Calculated properties

monoclinic C10H6Br6HgN2 in C2/m, no. 12
functional: r2SCAN+rVV10
Hg 5d orbital occupancy per atom: 10
centroid of the occupied Hg 5d PDOS (E_VBM = 0): -5.42 eV
C 2p orbital occupancy per atom: 2.7
centroid of the occupied C 2p PDOS (E_VBM = 0): -5.60 eV
N 2p orbital occupancy per atom: 3.5
centroid of the occupied N 2p PDOS (E_VBM = 0): -4.62 eV

monoclinic Ca2Mg3Ga2 in C2/m, no. 12
functional: DFT-r2SCAN
Ga 4s orbital occupancy per atom: 1.6
mean energy of the filled gallium 4s states measured from the Fermi level: -6.08 eV
Ga 4p orbital occupancy per atom: 3.4
mean energy of the filled gallium 4p states measured from the Fermi level: -1.87 eV

tetragonal Cu15Zn in P4/mmm, no. 123
functional: DFT-r2SCAN
Cu 3d orbital occupancy per atom: 9.8
mean energy of the filled copper 3d states measured from the Fermi level: -3.08 eV
Zn 3d orbital occupancy per atom: 10
mean energy of the filled zinc 3d states measured from the Fermi level: -7.74 eV

triclinic C22H16N2O14 in P-1, no. 2
functional: r2SCAN+rVV10
N 2p orbital occupancy per atom: 2.2
centroid of the occupied N 2p PDOS (E_VBM = 0): -6.74 eV

triclinic CuAg3In in P-1, no. 2
functional: DFT-r2SCAN
In 5p orbital occupancy per atom: 2.7
mean energy of the filled indium 5p states measured from the Fermi level: -3.46 eV

monoclinic Mn2S3 (manganese(III) sulfide) in C2/m, no. 12
functional: DFT-r2SCAN
Mn 3d orbital occupancy per atom: 5.2
mean energy of the filled manganese 3d states measured from the Fermi level: -3.83 eV
S 3p orbital occupancy per atom: 4.8
mean energy of the filled sulfur 3p states measured from the Fermi level: -3.66 eV

orthorhombic Ba2Ag5In5 in Pmmm, no. 47
functional: DFT-r2SCAN
In 5p orbital occupancy per atom: 2.5
mean energy of the filled indium 5p states measured from the Fermi level: -2.76 eV

Co2Sn5 in C2/c
functional: DFT-r2SCAN
Co 3d orbital occupancy per atom: 8.1
mean energy of the filled cobalt 3d states measured from the Fermi level: -1.45 eV
Sn 5s orbital occupancy per atom: 1.5
mean energy of the filled tin 5s states measured from the Fermi level: -7.15 eV
Sn 5p orbital occupancy per atom: 2.5
mean energy of the filled tin 5p states measured from the Fermi level: -3.59 eV

orthorhombic Sr2Ni3Ge5 in Ibam, no. 72
functional: DFT-r2SCAN
Ni 3d orbital occupancy per atom: 8.9
mean energy of the filled nickel 3d states measured from the Fermi level: -1.98 eV
Ge 4s orbital occupancy per atom: 1.5
mean energy of the filled germanium 4s states measured from the Fermi level: -8.63 eV
Ge 4p orbital occupancy per atom: 3.1
mean energy of the filled germanium 4p states measured from the Fermi level: -3.17 eV

cubic Sr21In8Pb7 in Fm-3m, no. 225
functional: DFT-r2SCAN
Pb 6p orbital occupancy per atom: 4.3
mean energy of the filled lead 6p states measured from the Fermi level: -0.77 eV

monoclinic BiFe2GaO6 in C2/c, no. 15
functional: r2SCAN+U
Ga 4s orbital occupancy per atom: 0.5
centroid of the occupied Ga 4s PDOS (E_VBM = 0): -5.90 eV
Ga 4p orbital occupancy per atom: 0.7
centroid of the occupied Ga 4p PDOS (E_VBM = 0): -3.87 eV
O 2p orbital occupancy per atom: 5.1
centroid of the occupied O 2p PDOS (E_VBM = 0): -2.80 eV

tetragonal SrCu4Ag8 in I4/mmm, no. 139
functional: DFT-r2SCAN
Cu 3d orbital occupancy per atom: 9.8
mean energy of the filled copper 3d states measured from the Fermi level: -2.62 eV
Ag 4d orbital occupancy per atom: 9.9
mean energy of the filled silver 4d states measured from the Fermi level: -4.99 eV

monoclinic Na2TlPuCl8 in P2/m, no. 10
functional: r2SCAN+U
Cl 3p orbital occupancy per atom: 5.5
centroid of the occupied Cl 3p PDOS (E_VBM = 0): -2.55 eV

orthorhombic Ti8VSn2 in Immm, no. 71
functional: DFT-r2SCAN
Ti 3d orbital occupancy per atom: 3.0
mean energy of the filled titanium 3d states measured from the Fermi level: -1.33 eV
V 3d orbital occupancy per atom: 4.0
mean energy of the filled vanadium 3d states measured from the Fermi level: -1.54 eV
Sn 5s orbital occupancy per atom: 1.4
mean energy of the filled tin 5s states measured from the Fermi level: -8.28 eV

CsNb3SBr7 in P21/c
functional: r2SCAN+rVV10
Br 4p orbital occupancy per atom: 5.3
mean energy of the filled bromine 4p states measured from the Fermi level: -3.88 eV

MgV4GaC2 in P-6m2
functional: DFT-r2SCAN
V 3d orbital occupancy per atom: 3.9
mean energy of the filled vanadium 3d states measured from the Fermi level: -2.40 eV
Ga 4s orbital occupancy per atom: 1.2
mean energy of the filled gallium 4s states measured from the Fermi level: -6.55 eV
Ga 4p orbital occupancy per atom: 2.3
mean energy of the filled gallium 4p states measured from the Fermi level: -3.44 eV